Crystal, System, Functional, Remark, Total energy with respect to the rutile phase [meV per formula unit]
α-PbO2-type TiO2 with 4 Al for Ti and 2 O vacancies in 16 formula units, "stress-free, lowest-energy arrangement identified", PBEsol, the same calculation in r2SCAN+rVV10 missed its lab check; these methods wrongly put other TiO2 phases below rutile; the α-PbO2-type cell's phonons weren't tested, 46.8
brookite TiO2 with 5 Ti replaced by Sn in a cell of 8 formula units, "one SQS supercell, lattice and ions fully relaxed", LDA, the same calculation in r2SCAN+rVV10 missed its lab check; these methods wrongly put other TiO2 phases below rutile; the brookite cell's phonons weren't tested, 93.5
anatase TiO2 with 1 Ta for Ti and 1 N for O in 16 formula units, "lowest arrangement found, stress-free", r²SCAN+rVV10, this method missed its lab check; these methods wrongly put other TiO2 phases below rutile, -7.2
anatase TiO2 with 1 Be_Ti + 1 Be_i per 16 f.u., "stress-free, lowest-energy arrangement identified", LDA, the same calculation in r2SCAN+rVV10 missed its lab check; the rutile cell is partly reconstructed; the rutile cell can't hold a distortion that may lower it; these methods wrongly put other TiO2 phases below rutile, 52.9
α-PbO2-type polymorph of TiO2 with 1 substitutional Ge (Ti site) per 8 TiO2 units, fully relaxed, PBEsol, the same calculation in r2SCAN+rVV10 missed its lab check; these methods wrongly put other TiO2 phases below rutile; the α-PbO2-type cell's phonons weren't tested, -23.4
anatase TiO2 with 1 Zn for Ti and 1 O vacancy in 12 formula units, "lowest arrangement found, stress-free", HSE06 on r²SCAN+rVV10 geometries, the same calculation in r2SCAN+rVV10 missed its lab check; these methods wrongly put other TiO2 phases below rutile, -88.4
Bi-doped α-PbO2-type TiO2 (2 Bi_Ti + 1 V_O per 16 f.u.), "stress-free, lowest-energy arrangement identified", LDA, the same calculation in r2SCAN+rVV10 missed its lab check; the rutile cell can't hold a distortion that may lower it; the α-PbO2-type cell is partly reconstructed; these methods wrongly put other TiO2 phases below rutile; the α-PbO2-type cell's phonons weren't tested, -80.6
anatase TiO2 co-doped with 2 Al and 1 Mo on Ti sites per 8 formula units, "stress-free, lowest-energy arrangement identified", PBEsol, the same calculation in r2SCAN+rVV10 missed its lab check; these methods wrongly put other TiO2 phases below rutile, -37.1